compound  space group  case  theory  remark  result
Hf3TiSe8  -  sheet, -0.5% uniaxial strain in its plane, at right angles to a shortest lattice vector  PBE  -  strain energy per atom 0.211 meV/atom; 2D uniaxial stress σ (positive in tension) -0.322 N/m
alpha-nickel(II) sulfide  P6_3/mmc, no. 194  uniaxial strain ∥ [1-100]: +2%, transverse dimensions constant  SevenNet-l3i5 (machine-learned potential)  -  strain energy per atom 2.717 meV/atom; applied uniaxial stress (σ > 0 for tension) 3.194 GPa
indium bismuthide  Pmmn, no. 59  -2% biaxial strain parallel to (001)  RPBE+D3  doubtful: it includes the strain energy of another functional's geometry  strain energy per atom 19.30 meV/atom
CdSn4S5  I4/mmm  -0.75% biaxial strain in the (001) plane  PBEsol  -  strain energy per atom 1.356 meV/atom; mean in-plane stress σ∥ (positive = tensile) -1.159 GPa
In2AsP  P3m1, no. 156  +2% biaxial strain parallel to (0001)  rSCAN  -  strain energy per atom 8.086 meV/atom; mean in-plane stress σ∥ (positive = tensile) 2.560 GPa
scandium aluminate  R3, no. 146  -1% biaxial strain parallel to (0001)  PBEsol  -  strain energy per atom 2.915 meV/atom; mean in-plane stress σ∥ (positive = tensile) -4.545 GPa
Hg4SSe3  P3m1, no. 156  -1.2% biaxial strain parallel to (0001)  AM05  -  strain energy per atom 2.531 meV/atom; mean in-plane stress σ∥ (positive = tensile) -1.227 GPa
BaSrTiHfO6  I-4  -1% biaxial strain in the (110) plane  PBEsol  -  strain energy per atom 3.411 meV/atom; mean in-plane stress σ∥ (positive = tensile) -3.995 GPa
Cu2InAlO4  Imm2, no. 44  -0.5% biaxial strain parallel to (100)  PBE  -  strain energy per atom 0.689 meV/atom; mean in-plane stress σ∥ (positive = tensile) -1.704 GPa
GeSi6C6Sn  R3m, no. 160  uniaxial strain ε = +1% along [11-20]  MACE-MPA-0 (machine-learned potential)  -  strain energy per atom 0.878 meV/atom; applied uniaxial stress (σ > 0 for tension) 2.253 GPa
ZrSnSe4  -  free-standing 2D crystal, under an in-plane biaxial strain of +6%  PBE  -  strain energy per atom 55.45 meV/atom; average in-plane stress σ2D (+ tensile, − compressive) 2.891 N/m
Au6CdZrSe6  R3, no. 146  +0.75% biaxial strain parallel to (0001)  PBEsol  -  strain energy per atom 0.138 meV/atom; mean in-plane stress σ∥ (positive = tensile) 0.199 GPa
aluminum thiophosphate  I222, no. 23  +2.4% biaxial strain parallel to (001)  r2SCAN+D3(BJ)  -  strain energy per atom 5.210 meV/atom; mean in-plane stress σ∥ (positive = tensile) 1.470 GPa
Sr6SiGeO2  Pmma, no. 51  +2.4% biaxial strain parallel to (001)  SevenNet-0 (machine-learned potential)  -  strain energy per atom 6.330 meV/atom; mean in-plane stress σ∥ (positive = tensile) 1.557 GPa
Sr2ZrRuO6  I4/m  -1.5% biaxial strain in the (001) plane  MACE-MPA-0 (machine-learned potential)  -  strain energy per atom 4.911 meV/atom; mean in-plane stress σ∥ (positive = tensile) -3.939 GPa
Ruddlesden-Popper strontium orthostannate  I4/mmm, no. 139  -0.75% biaxial strain parallel to (001)  PET-MAD-S 1.6 (machine-learned potential)  -  strain energy per atom 1.225 meV/atom; mean in-plane stress σ∥ (positive = tensile) -1.829 GPa
strontium lanthanum gallate  I4mm, no. 107  uniaxial strain ε = -1% along [110]  PBEsol  -  strain energy per atom 0.834 meV/atom; applied uniaxial stress (σ > 0 for tension) -1.893 GPa
Cr2AlAs  P2_1, no. 4  +3% biaxial strain parallel to (100)  PET-OMat-S (machine-learned potential)  -  strain energy per atom 16.55 meV/atom; mean in-plane stress σ∥ (positive = tensile) 6.216 GPa
thallium bismuth selenide  R-3m, no. 166  -2.4% biaxial strain parallel to (0001)  PBEsol  -  strain energy per atom 6.962 meV/atom; mean in-plane stress σ∥ (positive = tensile) -1.618 GPa
FeCo3  P4/mmm  +2% biaxial strain in the (001) plane, other dimensions held  MEAM (force field)  -  strain energy per atom 11.11 meV/atom; mean in-plane stress σ∥ (positive = tensile) 7.453 GPa
NaSrIn3P4  P-43m, no. 215  +1% biaxial strain parallel to (001)  PET-OMAD-S+D3(BJ) (machine-learned potential)  -  strain energy per atom 1.210 meV/atom; mean in-plane stress σ∥ (positive = tensile) 0.717 GPa
MnFeSe2  P-3m1, no. 164  uniaxial strain ∥ [0001]: -2.4%, transverse dimensions constant  PET-OMat-S (machine-learned potential)  -  strain energy per atom 5.969 meV/atom; applied uniaxial stress (σ > 0 for tension) -4.898 GPa
zinc-blende gallium arsenide  -  +2% (110) biaxial strain, out-of-plane dimension fixed  PBE+D3  -  strain energy per atom 8.857 meV/atom; mean in-plane stress σ∥ (positive = tensile) 2.776 GPa
In5GaSb6  Pm  +2.4% uniaxial strain along [010], other dimensions held  PET-OMAD-S (machine-learned potential)  -  strain energy per atom 4.405 meV/atom; applied uniaxial stress (σ > 0 for tension) 1.757 GPa
3C-silicon carbide  -  uniaxial strain ∥ [110]: +1.5%, transverse dimensions constant  PET-MAD-S 1.6+D3(BJ) (machine-learned potential)  -  strain energy per atom 3.275 meV/atom; applied uniaxial stress (σ > 0 for tension) 6.819 GPa
ZrWMo2N4  P-3m1  -1% biaxial strain in the (11-20) plane  PBE  -  strain energy per atom 4.745 meV/atom; mean in-plane stress σ∥ (positive = tensile) -6.823 GPa
Pt3NiSi4  Pm, no. 6  -2% biaxial strain parallel to (010)  PET-OMat-S (machine-learned potential)  -  strain energy per atom 7.248 meV/atom; mean in-plane stress σ∥ (positive = tensile) -3.995 GPa
Zr2Ir  I4/mcm, no. 140  +1% biaxial strain parallel to (001)  PET-MAD-S 1.6 (machine-learned potential)  -  strain energy per atom 3.745 meV/atom; mean in-plane stress σ∥ (positive = tensile) 2.900 GPa
molybdenum disulfide  -  free-standing 2D crystal, uniaxial strain εyy = +1.5%, y in-plane and ⊥ shortest lattice vector  SevenNet-l3i5 (machine-learned potential)  -  strain energy per atom 1.851 meV/atom; 2D uniaxial stress σ (positive in tension) 1.345 N/m
GeSi5N8  Pm, no. 6  +1.5% (001) biaxial strain, out-of-plane dimension fixed  PBE  doubtful  strain energy per atom 7.876 meV/atom
In2CS  R3m, no. 160  +2% (0001) biaxial strain, out-of-plane dimension fixed  PBEsol  -  strain energy per atom 9.335 meV/atom; mean in-plane stress σ∥ (positive = tensile) 3.593 GPa
Cs2NaFeF6  Fm-3m, no. 225  -4.5% (001) biaxial strain, out-of-plane dimension fixed  PBEsol  doubtful  strain energy per atom 26.12 meV/atom